Calculated properties

| Formula | Space group | System | Theory | Remark | Result |
|---|---|---|---|---|---|
| clean (110) surface of Ta | - | reaction N2H4 → NHNH2* + H* (dissociative adsorption), surface cell area 1.23 nm² | rev-vdW-DF2//r2SCAN+rVV10 | not checked against measurements | ΔE_ads before reaction (negative if bound) -1.64 eV; energy change on going from the separated reactants to the product -3.43 eV |
| short-circuited metal-insulator-metal stack (metal: Mo(110), insulator: wurtzite Al0.67Sc0.33N(0001)) | - | 8 cation planes thick, ordered alloy with zigzag chains of the rarer cation, bcc Mo strained to fit the film, single domain, with In in place of all the outermost cations at its top interface | LDA on r2SCAN+rVV10 geometries | not checked against measurements; an interface reacted; such voltages were far off in lab checks, mostly with the wrong sign | Vbi at D = 0 (top electron barrier minus bottom) 0.15 V |
| O-substituted 4H-SiC (P63mc, dopant concentration 7.6×10²⁰ cm⁻³, 1.56% of C positions) | - | ordered array of neutral impurities on quasi-cubic (k) sites, 4 nearest-neighbor Si, pure host's r2SCAN lattice, local symmetry C1h, spin-orbit coupling neglected | HSE06 on r2SCAN geometries | not checked against measurements; another form is close in energy, and other methods may prefer it; one dopant per cell can't show mixed charge states | number of free carriers each dopant contributes to the host bands 0.00 |
| PdSi | Pnma, No. 62 | MnP structure with b < a < c, sheared on the (001) plane in the [010] direction, remaining stresses relaxed to zero | DFT-r2SCAN | not checked against measurements; approximate; only a few wavevectors were tested | critical true stress σc (phonon instability occurs first) 7.57 GPa; engineering shear strain at which the crystal first becomes unstable 17.4 % |
| amorphous indium gallium oxide with an atomic In:Ga ratio of 1:5 | - | O atom (bonded to 3 Ga at 1.88 to 1.95 Å), defect-free quenched configuration #6 | DFT-r2SCAN | such values missed their lab check; a learned potential made the glass | ¹⁷O QCC (C_Q) 6.08 MHz; quadrupole asymmetry parameter η 0.12 |
| alpha-Al2O3 | R-3c | Ga on Al's site next to La on Al's site, charge +2, spin 1, about C1 symmetry, nucleus: O with 4 Al at 1.87 to 2.24 Å and 1 O at 2.11 Å, 7.3 Å from the atom with the most spin | DFT-HSE06 | - | spin-up minus spin-down p occupation in the atom's PAW sphere 0.479 electrons |
| reaction Sn(OH)3-OSn(OH)3 + HO2⁻ (aq, Sn-O cleavage, anion O-O bond kept, SnO2 cluster model) | - | extra explicit waters: 3, etchant: 1 M, path: new group binds to the metal first | ωB97M-V/SMD//B3LYP-D4 | this method missed its lab check; includes the metal's uptake of water; the metal may hold too few waters; forms with a further bridge, which can be much lower, were left out | reactant complex (RC) electronic energy relative to infinitely separated reactants -215.4 kJ/mol; ΔE_elec of Int1 (incoming non-aqua ligand coordinated to the metal, bond not yet cleaved) relative to infinitely separated reactants -224.5 kJ/mol; TS2 electronic energy (H transfer, vs. free reactants) -219.5 kJ/mol |
| an O vacancy with added H near the interface of orthorhombic Hf0.5Zr0.5O2(100) on amorphous SiO2 | - | 5.7 Å into the amorphous SiO2 from interface 1 | DFT-r2SCAN | one site in one model; the same calculation in HSE06 missed its lab check | (+1/0) charge transition level above the VBM of orthorhombic Hf0.5Zr0.5O2 3.32 eV |